First-principles data

electron-attachment-induced dissociation of gaseous OsCl into Cl⁻ and a neutral osmium atom was studied in B2GP-PLYP-D3(BJ)//ωB97X-D3(BJ) (remark: not checked against measurements; includes a large, rough spin-orbit shift), where its thermochemical threshold energy at 0 K equals 0.03 eV.
Within CCSD(T)//ωB97X-D3(BJ), the gas-phase dissociative electron attachment e⁻ + Et2O → CH3CH2OCH2CH2⁻ (as loosely held pieces) + H (parent molecule: diethyl ether) (remark: not checked against measurements) is found to have a thermochemical threshold energy at 0 K of 3.12 eV.
the gas-phase dissociative ionization e⁻ + BH2(NCO) → BH(NCO)⁺ + H + 2 e⁻ was studied in r2SCAN-D4//ωB97X-D3(BJ) (remark: not checked against measurements), where its thermochemical threshold energy at 0 K equals 11.32 eV.
Within ωB97M-V//ωB97X-D3(BJ), the electron-induced dipolar dissociation of gaseous IrF₃(OH) into F⁻ and IrF₂(OH)⁺ (remark: not checked against measurements) is found to have a thermochemical threshold energy at 0 K of 10.23 eV.
Within r2SCAN-D4//ωB97X-D3(BJ), the electron-induced dipolar dissociation of gaseous POF₂ into O⁻ and PF₂⁺ (remark: not checked against measurements) is found to have a thermochemical threshold energy at 0 K of 12.86 eV.
the gas-phase dissociative electron attachment e⁻ + PMe2Ph → PMe2 + Ph⁻ was studied in r2SCAN-D4//ωB97X-D3(BJ) (remark: not checked against measurements), where its thermochemical threshold energy at 0 K equals 2.42 eV.
the gas-phase dissociative ionization e⁻ + SiMe3(NEtMe) → SiMe3⁺ + NEtMe + 2 e⁻ was studied in r2SCAN-D4//ωB97X-D3(BJ) (remark: not checked against measurements), where its thermochemical threshold energy at 0 K equals 9.95 eV.
Within B2GP-PLYP-D3(BJ)//ωB97X-D3(BJ), the gas-phase dissociative electron attachment e⁻ + Co(allyl)(CO)3 → Co(CO)3⁻ + allyl (remark: not checked against measurements; the double hybrid and the other functionals disagree) is found to have a thermochemical threshold energy at 0 K of -0.78 eV.
Within PBE0-D3(BJ)//ωB97X-D3(BJ), the gas-phase dissociative ionization e⁻ + Ni(CO)3(thf) → Ni(CO)2(thf) + CO⁺ + 2 e⁻ (thf: tetrahydrofuran) (remark: not checked against measurements) is found to have a thermochemical threshold energy at 0 K of 15.07 eV.
the gas-phase ion-pair formation e⁻ + Si(OH)(OtBu)3 → Si(OH)(OtBu)2⁺ + OtBu⁻ + e⁻ was studied in ωB97M-V//ωB97X-D3(BJ) (remark: not checked against measurements), where its thermochemical threshold energy at 0 K equals 9.35 eV.
Within CCSD(T)//ωB97X-D3(BJ), the electron-impact fragmentation of HC₃N gas into the anion CHCC⁻ and the atomic cation N⁺ (parent molecule: cyanoacetylene) (remark: not checked against measurements; a ground state's spin is unsure) is found to have a thermochemical threshold energy at 0 K of 20.98 eV.
Within B2GP-PLYP-D3(BJ)//ωB97X-D3(BJ), dissociative electron ionisation of an isolated WCl₂ molecule giving neutral WCl, Cl⁺ and 2 outgoing electrons (remark: not checked against measurements; a ground state's spin is unsure) is found to have a thermochemical threshold energy at 0 K of 17.48 eV.
the gas-phase dissociative ionization e⁻ + BF(OH)2 → BF(OH)⁺ + OH + 2 e⁻ was studied in r2SCAN-D4//ωB97X-D3(BJ) (remark: not checked against measurements), where its thermochemical threshold energy at 0 K equals 13.86 eV.
Within r2SCAN-D4//ωB97X-D3(BJ), dissociative electron capture by gaseous AsI₂ to give AsI⁻ and atomic iodine (remark: not checked against measurements) is found to have a thermochemical threshold energy at 0 K of 0.62 eV.
the gas-phase dissociative ionization e⁻ + AsO2Cl → AsOCl⁺ + O + 2 e⁻ was studied in B2GP-PLYP-D3(BJ)//ωB97X-D3(BJ) (remark: not checked against measurements), where its thermochemical threshold energy at 0 K equals 13.64 eV.
the gas-phase dissociative ionization e⁻ + TiMe4 → TiMe3⁺ + CH3 + 2 e⁻ was studied in r2SCAN-D4//ωB97X-D3(BJ) (remark: not checked against measurements), where its thermochemical threshold energy at 0 K equals 9.45 eV.
the gas-phase dissociative ionization e⁻ + GaMe(NH2)2 → Ga(NH2)2⁺ + CH3 + 2 e⁻ was studied in r2SCAN-D4//ωB97X-D3(BJ) (remark: not checked against measurements), where its thermochemical threshold energy at 0 K equals 9.82 eV.
the dissociation of an isolated SiOF molecule into SiO and F⁻ upon capture of a free electron was studied in PBE0-D3(BJ)//ωB97X-D3(BJ) (remark: not checked against measurements), where its thermochemical threshold energy at 0 K equals 0.44 eV.
Within PBE0-D3(BJ)//ωB97X-D3(BJ), the gas-phase ion-pair formation e⁻ + Sn(OH)4 → Sn(OH)3⁺ + OH⁻ + e⁻ (remark: not checked against measurements) is found to have a thermochemical threshold energy at 0 K of 10.09 eV.
Within PBE0-D3(BJ)//ωB97X-D3(BJ), the gas-phase dissociative ionization e⁻ + IrF(CO)3 → Ir(CO)3⁺ + F + 2 e⁻ (remark: not checked against measurements) is found to have a thermochemical threshold energy at 0 K of 12.30 eV.
Within ωB97M-V//ωB97X-D3(BJ), the gas-phase ion-pair formation e⁻ + IrF(CO)2 → Ir(CO)2⁺ + F⁻ + e⁻ (remark: not checked against measurements; a ground state's spin is unsure) is found to have a thermochemical threshold energy at 0 K of 9.68 eV.
the gas-phase dissociative electron attachment e⁻ + HfMeCl → HfCl + CH3⁻ was studied in PBE0-D3(BJ)//ωB97X-D3(BJ) (remark: not checked against measurements), where its thermochemical threshold energy at 0 K equals 3.19 eV.
Within B2GP-PLYP-D3(BJ)//ωB97X-D3(BJ), dissociative electron ionisation of an isolated MoF₅(NCO) molecule into MoF₅⁺, neutral NCO and 2 outgoing electrons (remark: not checked against measurements) is found to have a thermochemical threshold energy at 0 K of 12.69 eV.
Within CCSD(T)//ωB97X-D3(BJ), the gas-phase dissociative ionization e⁻ + Ga(vinyl)3 → Ga(vinyl)2⁺ + C2H3 + 2 e⁻ (remark: not checked against measurements) is found to have a thermochemical threshold energy at 0 K of 9.80 eV.
dissociative electron ionisation of an isolated RhOBr molecule giving neutral RhO, Br⁺ and 2 outgoing electrons was studied in PBE0-D3(BJ)//ωB97X-D3(BJ) (remark: not checked against measurements), where its thermochemical threshold energy at 0 K equals 14.56 eV.
Within CCSD(T)//ωB97X-D3(BJ), electron-attachment-induced dissociation of gaseous ZnI into I⁻ and a neutral zinc atom (remark: not checked against measurements) is found to have a thermochemical threshold energy at 0 K of -1.92 eV.
Within CCSD(T)//ωB97X-D3(BJ), the electron-induced dipolar dissociation of gaseous WO₂Cl₂ into Cl⁻ and WO₂Cl⁺ (remark: not checked against measurements; some of this molecule's thresholds have a large triples correction) is found to have a thermochemical threshold energy at 0 K of 10.47 eV.
the gas-phase ion-pair formation e⁻ + ZnMe(iPr) → ZnMe⁻ + iPr⁺ + e⁻ was studied in PBE0-D3(BJ)//ωB97X-D3(BJ) (remark: not checked against measurements), where its thermochemical threshold energy at 0 K equals 9.12 eV.
the gas-phase ion-pair formation e⁻ + ReO3H → ReO3⁻ + H⁺ + e⁻ was studied in B2GP-PLYP-D3(BJ)//ωB97X-D3(BJ) (remark: not checked against measurements), where its thermochemical threshold energy at 0 K equals 13.67 eV.
the gas-phase dissociative ionization e⁻ + MoO2EtCl → MoO2Cl⁺ + C2H5 + 2 e⁻ was studied in ωB97M-V//ωB97X-D3(BJ) (remark: not checked against measurements), where its thermochemical threshold energy at 0 K equals 12.22 eV.
Within r2SCAN-D4//ωB97X-D3(BJ), the gas-phase dissociative electron attachment e⁻ + AlMe2(CH2tBu) → AlMe2⁻ + CH2tBu (remark: not checked against measurements) is found to have a thermochemical threshold energy at 0 K of 2.36 eV.
the electron-induced dipolar dissociation of gaseous MoI₃ into I⁻ and MoI₂⁺ was studied in B2GP-PLYP-D3(BJ)//ωB97X-D3(BJ) (remark: not checked against measurements), where its thermochemical threshold energy at 0 K equals 7.82 eV.